SnMgNa2 (0001) surface (P63/mmc); r2SCAN+rVV10; surface energy: 0.32 J/m^2
Ga2Fe3Ge4 (Cm), spin-paired calculation; DFT-r2SCAN; average volume per atom: 13.6 Å3/atom
LiDyO2 (Pnma); DFT-HSE06 (remark: 4f levels left out); calculated direct band gap: 6.30 eV; calculated band gap in the presence of spin-orbit coupling: 6.25 eV
Sc2S (P4/nmm); DFT-r2SCAN; K_0: 79 GPa
FeCuO3 (C2/m); r2SCAN+U (remark: the magnetic order is undecided); largest atom-resolved magnetic moment: 3.79 μB; magnetisation μ_0M: 0.00 T; magnitude of the spin polarisation P at the Fermi energy: 0.00 %; E(lowest non-FM order) − E(FM): -1 meV per magnetic atom
WHfO4 (P2/c); r2SCAN+rVV10 (remark: the magnetic order is undecided); largest atom-resolved magnetic moment: 0.44 μB; magnetisation μ_0M: 0.00 T; magnitude of the spin polarisation P at the Fermi energy: 0.00 %; E(lowest non-FM order) − E(FM): -4 meV per magnetic atom
Sc2Y2Ge2O (I4/mmm); DFT-r2SCAN; largest atom-resolved magnetic moment: 0.18 μB; magnetisation μ_0M: 0.14 T; magnitude of the spin polarisation P at the Fermi energy: 37 %; E(lowest non-FM order) − E(FM): 29.3 meV per magnetic atom
Zr4BN2 (31-1) surface (C2/m), slab: large; DFT-r2SCAN; F adsorption energy (r2SCAN): -2.581 eV
InSbS4 (I-4); r2SCAN+rVV10; net spin moment: 0.00 μB/atom
Ga3Ba2Ge (111) surface (Fmmm); r2SCAN+rVV10; surface energy: 0.80 J/m^2
Sc2Ni2In (P4/mbm), compare: mixture; DFT-PBEsol; GGA-PBEsol atomic volume: 16.48 Å3/atom; E_f (PBEsol): -0.550 eV per atom
TlMgF3 (Pm-3m); DD-RSH-CAM; bandgap calculated with the DD-RSH-CAM functional: 6.61 eV